Calculated properties

crystal	space group	system	functional	remark	result
Sc₃Sn	Pm-3m	(111) surface, 5.1-Å-thick slab	LDA	-	density of states within about 0.2 eV of the Fermi level 1.616 states/eV per atom
Ta₅Nb₂Co₆	R-3m	(10-11) surface, 4.2-Å-thick slab	r2SCAN+rVV10	-	magnetic moment 0.5 μB per atom
ZrTiC₂	R-3m	(11-20) surface, 4.8-Å-thick slab	HSE06	doubtful	density of states within about 0.2 eV of the Fermi level 0.351 states/eV per atom
Ge₄Si	I4₁/amd	neutral Ge(Si), Si-rich environment, 50 atoms per supercell	PBEsol	-	formation energy -0.1 eV